First-principles data

When a N-on-O substitution (NO) in monoclinic BiBO3 in P21/c (at (0.26, 0.02, 0.36), Wyckoff 4e, for the growth condition that minimizes the defect's E_f) is calculated with r2SCAN with HSE06 band edges, the ΔH_f (E_F = E_VBM + E_g/2) is 2.31 eV.

When Si on Ga's site in Cu2GaAlSe2S2 in C2 is calculated with r2SCAN with HSE06 band edges (remark: further charges may be stable), the zero-phonon line (ZPL) for hole capture at q = -1 is 1.87 eV, the Franck–Condon shift for hole capture at charge -1 is 0.73 eV, the average phonon energy for hole capture in charge state -1 is 16 meV, the lower bound on the Huang–Rhys factor S for hole capture in charge state -1 is 44.7, the classical activation energy for non-radiative capture of a hole by the defect with charge -1 is 0.45 eV and the emission peak energy for radiative hole capture in charge state -1 is 1.14 eV.

We ran r2SCAN+rVV10 on the (100) face of tetragonal AuI in P42/ncm (half a plane of Au termination above I) and found that its mean E_surf is 0.30 J/m^2 and its mean direction-averaged surface stress (tensile positive) is -0.4 N/m.

When a Sm-for-Ag substitution in orthorhombic K2AgSbS4 in Pnn2, No. 34 is calculated with DD-RSH-CAM (remark: 4f levels left out), the (+2/0) CTL above the VBM is 1.62 eV and the (+2/0) CTL below the CBM is 1.48 eV.

When Al on Si's site in 21R-SiC in R3m (site 3a at 0 0 0.24) is calculated with HSE (remark: further charges may be stable), the (0/-1) CTL above the VBM is 0.39 eV and the (0/-1) CTL below the CBM is 2.34 eV. Measurements on SiC (6H, P63mc) find a defect level above the valence band of 0.239 eV (for Al, acceptor). Measurements on SiC (phase not stated) find a defect level above the valence band of 260 meV, or 0.26 eV (for Al, acceptor).

When a Si-on-Ga substitution next to a S-on-As substitution (SiGa–SAs) in CuAu-type InGaAs2 (alloy in an ordered configuration) is calculated with r²SCAN, the minimum energy found with respect to the nearest pair for charge +2 and defect–defect distance 4.84 Å is -0.30 eV and the minimum energy found with respect to the nearest pair for charge +2 and defect–defect distance 5.01 Å is -0.33 eV.

We ran r²SCAN on the (110) face of half-Heusler MnAuSn (MnAuSn termination above MnAuSn) and found that its site-projected magnetic moment of the outermost Mn atoms is 4.33 μB.

When a neutral vacant Al site (VAl) in B2 CoAl (Al-rich chemical potentials) is calculated with r²SCAN, the defect formation energy without geometry optimisation is 3.77 eV and the change in total magnetic moment is 0.0 μB.

When a vacant Si site next to a C-on-Si substitution (VSi–CSi) in zinc-blende SiGe in F-43m (alloy in an ordered configuration) is calculated with r²SCAN (remark: C_Si–v_Si can rearrange into a lower defect; C_Si(0) can rearrange into a lower defect), the E_bind (positive means attraction) for C_Si^{0} + Va_Si^{+1} → (C_Si-Va_Si)^{+1} is 0.10 eV and the E_bind (positive means attraction) for C_Si^{0} + Va_Si^{-1} → (C_Si-Va_Si)^{-1} is 0.13 eV.

When the (001) face of tetragonal Ti2CrRh in P4/mmm (half a plane of Rh termination above Ti) is calculated with r²SCAN, the site-projected magnetic moment of the outermost Ti atoms is 0.39 μB and the site-projected magnetic moment of the outermost Cr atoms is 1.74 μB.

We ran r2SCAN+rVV10 on the (210) surface of NaPrTe2 in Fd-3m (ending in NaPrTe2 over NaPrTe2, from the bulk band edges) (remark: 4f levels left out) and found that its valence band maximum below the vacuum level is 5.0 eV.

When the (010) face of monoclinic LiAlCl4 in P21/c (2 Cl (out of AlCl3) termination above AlCl (out of AlCl3) and Cl, from the bulk band edges) is calculated with HSE, the valence band maximum below the vacuum level is 9.1 eV.

We ran r2SCAN+rVV10 with HSE06 band edges on an In-on-Cd substitution (InCd) in monoclinic Cu2CdSnTe3S in Cm (in the growth environment that most promotes this defect) and found that its defect formation energy ΔH_D,q (q = +1, E_F = E_V) is -0.01 eV, its defect formation energy ΔH_D,q (q = 0, E_F = E_V) is 0.70 eV and its defect formation energy ΔH_D,q (q = -1, E_F = E_V) is 2.08 eV.

We ran r2SCAN+rVV10 on an isolated Sb impurity in cubic HgTe in F-43m and found that its solution energy E_sol at solute saturation is 0.59 eV.

We ran r²SCAN on the (100) face of tetragonal La10S19 in P42/n (S termination above La2S2, from the bulk band edges) and found that its valence band maximum below the vacuum level is 4.5 eV.

We ran HSE on the Bi–vacancy pair (E center) (VSi–BiSi) in diamond cubic Si (remark: shallow levels aren't counted) and found that its highest stable charge state q_max is 1 e and its lowest stable charge state is -1 e.